(cyclopentadienyl)tris(dimethylamido)hafnium adsorbed on a full inhibitor layer of benzenethiol (bound by PhSH → C6H5S* + ½ H2; 2.0 per nm²), less one molecule per cell, on clean W(110) surface (1.48 nm² cell) was studied in optB88-vdW//r2SCAN+rVV10 (remark: not checked against measurements), where its energy of molecular adsorption, with negative values meaning bound equals -1.93 eV.
Within HSE06-D3(BJ)//r2SCAN+rVV10, SiCl4 adsorbed on Si₀.₅Ge₀.₅(100)-(2×1):Cl (1 Cl per dimer atom) (1.22 nm² cell) (remark: not checked against measurements; one random arrangement of the alloy) is found to have an energy of molecular adsorption, with negative values meaning bound of -0.36 eV.
Within optB88-vdW//r2SCAN+rVV10, the reaction Ru(EtCp)2 → Ru(EtCp)* + EtCp* (Ru(EtCp)2 = bis(ethylcyclopentadienyl)ruthenium) at a full inhibitor layer of octylphosphonic acid (bound by OctPO3H2 → PC8H18O3* + ½ H2; 5.4 per nm²), less one molecule per cell, on bare Cu(111) (1.48 nm² cell) (remark: not checked against measurements; a surface atom is drawn up, over an unknown barrier; an inhibitor lifts off the surface, over an unknown barrier; from a constrained structure, not a true saddle; includes a rearrangement of the surface; the inhibitors move aside, over an unknown barrier; the reference layer relaxed to a lower form) is found to have a transition-state energy relative to the separated reactants of 3.74 eV and an activation energy E_a referenced to the adsorbed state of 4.39 eV.
The reaction [C3H4F3S]* + Hf(NMe2)4 → NMe2* + [C3H4F3S]Hf(NMe2)3 (Hf(NMe2)4 = tetrakis(dimethylamido)hafnium) at a full inhibitor layer of CF3C2H4SH (bound by CF3C2H4SH → C3H4SF3* + ½ H2; 5.7 per nm²) on bare Ru(0001) (1.57 nm² cell) was studied in optB88-vdW//r2SCAN+rVV10 (remark: not checked against measurements; a surface atom is drawn up, over an unknown barrier; an inhibitor lifts off the surface, over an unknown barrier; from a constrained structure, not a true saddle), where its transition-state energy relative to the separated reactants equals 7.21 eV and its activation energy E_a referenced to the adsorbed state equals 7.94 eV.
(1,3-cyclohexadiene)(p-cymene)ruthenium adsorbed on a full inhibitor layer of butanethiol (bound by BuSH → C4H9S* + ½ H2; 5.6 per nm²), less one molecule per cell, on clean TiN(100) (1.78 nm² cell, gas at 10 Pa) was studied in transition-state theory on optB88-vdW//r2SCAN+rVV10 (remark: not checked against measurements; the reference layer relaxed to a lower form; with estimated vibrations), where its log10 θ_mol,eq (fractional, non-reactive) at 250 °C equals -6.8.
Within transition-state theory on HSE06-D3(BJ)//r2SCAN+rVV10, the reaction GaCl3 → GaCl2* + Cl* at a full inhibitor layer of aniline (bound by aniline + OH* → C6H6N* + H2O; 4.2 per nm²) on a-HfO₂ with a surface OH coverage of 6.7 per nm² (1.19 nm² cell, gas at 10 Pa) (remark: not checked against measurements; from a constrained structure, not a true saddle; one patch of a glass that a learned potential made; the constraint may raise the top; with estimated vibrations) is found to have a decadic logarithm of the rate coefficient in s⁻¹ for reaction out of the adsorbed state at 250 °C of 3.5.
The reaction [C6H13S]* + MoCl5 → Cl* + [C6H13S]MoCl4* at a full inhibitor layer of hexanethiol (bound by HexSH → C6H13S* + ½ H2; 5.9 per nm²) on clean Mo(110) surface (1.54 nm² cell) was studied in rev-vdW-DF2//r2SCAN+rVV10 (remark: not checked against measurements), where its reaction energy from the separated reactants to the adsorbed products equals -0.94 eV and its overall reaction energy, separated reactants to separated products equals 0.68 eV.
The reaction Ru(cymene)(chd) → C16H21Ru* + H* (by C-H scission, and then H2O leaves to the gas, taking the surface's OH with it; Ru(cymene)(chd) = (1,3-cyclohexadiene)(p-cymene)ruthenium) on OH-covered Cu₂O(100) (5.6 bridging OH per nm²), a model for native Cu oxide (1.43 nm² cell, gas at 10 Pa) was studied in transition-state theory on HSE06-D3(BJ)//r2SCAN+rVV10 (remark: r2SCAN+rVV10 missed its lab check on sticking probabilities; a lower path may exist; crowded by its periodic images), where its k_B T² d ln k/dT for the reaction from the adsorbed state at 250 °C equals 1.58 eV and its decadic logarithm of the rate coefficient in s⁻¹ for reaction out of the adsorbed state at 250 °C equals -2.7.
Within transition-state theory on r2SCAN+rVV10, HfCl4 adsorbed on a full inhibitor layer of (tert-butyl)(dimethylamino)dimethylsilane (bound by SiMe2(tBu)(NMe2) + H* → SiC6H15* + C2H7N; 2.1 per nm²) on a-SiO₂ with a surface OH coverage of 4.1 per nm² (1.45 nm² cell) (remark: not checked against measurements; one patch of a glass that a learned potential made; the slab has a lower form; with estimated vibrations) is found to have a molecular desorption activation energy from the local Arrhenius slope at 250 °C of 0.79 eV, a log10 of the pre-exponential for desorption of the adsorbed molecule without reaction, in s⁻¹, at 250 °C of 17.7, a 150 °C rate constant for desorption as the intact molecule, as log10(k/s⁻¹) of 8.4, a 250 °C rate constant for desorption as the intact molecule, as log10(k/s⁻¹) of 10.2 and a 350 °C rate constant for desorption as the intact molecule, as log10(k/s⁻¹) of 11.4.
Within r2SCAN+rVV10, bis(cyclopentadienyl)ruthenium adsorbed on β-Si3N4(0001) with 6.0 Cl and 6.0 NH per nm² (1.50 nm² cell) (remark: not checked against measurements) is found to have an energy of molecular adsorption, with negative values meaning bound of -0.45 eV.
The reaction Ru(PhEt)(Et-chd) → Ru(PhEt)* + Et-chd (Ru(PhEt)(Et-chd) = (1-ethyl-1,4-cyclohexadiene)(ethylbenzene)ruthenium) on H-passivated 4H-SiC(0001) with one H atom per top-layer Si (0.98 nm² cell, gas at 10 Pa) was studied in transition-state theory on r2SCAN+rVV10 (remark: not checked against measurements; on the hexagonally stacked one of this polytype's two terraces), where its Arrhenius activation energy for product desorption into the gas phase at 250 °C equals 0.37 eV, its log10 of the pre-exponential factor for product desorption in s⁻¹ at 250 °C equals 16.6 and its log10 k in s⁻¹ for the product desorption step at 250 °C equals 13.0.
The reaction [C2H5O]* + MoCl5 → Cl* + [C2H5O]MoCl4* at a full inhibitor layer of ethanol (bound by EtOH → C2H5O* + H*; 5.1 per nm²), less one molecule per cell, on bare C54-TiSi₂(001) slab (1.57 nm² cell, gas at 10 Pa) was studied in transition-state theory on r2SCAN+rVV10 (remark: not checked against measurements; from a constrained structure, not a true saddle; the slab has a lower form; with estimated vibrations), where its log10 A (s⁻¹), reaction from the adsorbed state, 400 °C equals 13.2 and its decadic logarithm of the rate coefficient in s⁻¹ for reaction out of the adsorbed state at 400 °C equals 4.3.
Within transition-state theory on r2SCAN+rVV10, the reaction Hf(NMe2)4 → Hf(NMe2)3* + NMe2* (Hf(NMe2)4 = tetrakis(dimethylamido)hafnium) at a full inhibitor layer of butanethiol (bound by BuSH → C4H9S* + ½ H2; 7.0 per nm²), less one molecule per cell, on clean Rh(111) surface (0.99 nm² cell, gas at 10 Pa) (remark: not checked against measurements; a surface atom is drawn up, over an unknown barrier; from a constrained structure, not a true saddle; r2SCAN+rVV10's magnetism here may be an artefact; the reference layer relaxed to a lower form; with estimated vibrations) is found to have a log10 A (s⁻¹), reaction from the adsorbed state, 250 °C of 8.5 and a decadic logarithm of the rate coefficient in s⁻¹ for reaction out of the adsorbed state at 250 °C of -47.7.
Pentakis(dimethylamido)tantalum adsorbed on a full inhibitor layer of aniline (bound by aniline → C6H6N* + ½ H2; 3.9 per nm²) on bare cubic TaN(100), distorted (1.54 nm² cell, gas at 10 Pa) was studied in transition-state theory on r2SCAN+rVV10 (remark: not checked against measurements; its electronic state is in doubt; the ideal slab's distortion is peculiar to this cell; with estimated vibrations), where its log10 θ_mol,eq (fractional, non-reactive) at 250 °C equals -9.7.
Within transition-state theory on r2SCAN+rVV10, the reaction Hf(MeCp)2Me(OMe) → C14H19HfO* + H* (by C-H scission; Hf(MeCp)2Me(OMe) = methoxo(methyl)bis(methylcyclopentadienyl)hafnium) on clean Pt(111) surface (1.07 nm² cell, gas at 10 Pa) (remark: this method missed its lab check on sticking probabilities; its electronic state is in doubt; with estimated vibrations) is found to have a log10 A (s⁻¹), reaction from the adsorbed state, 250 °C of 13.1 and a decadic logarithm of the rate coefficient in s⁻¹ for reaction out of the adsorbed state at 250 °C of 6.2.
Within rev-vdW-DF2//r2SCAN+rVV10, an inhibitor layer of (3-aminopropyl)triethoxysilane (bound by APTES + H* → SiC7H18NO2* + C2H6O) on a-Al₂O₃ with a surface OH coverage of 7.2 per nm² (1.11 nm² cell) (remark: r2SCAN+rVV10 missed its lab check on layers' densities and losses; one more molecule would fit; one patch of a glass that a learned potential made; the slab has a lower form) is found to have a saturation density of molecules, until sites are exhausted or further molecules bind over 0.9 eV more weakly than the first of 0.9 molecules per nm².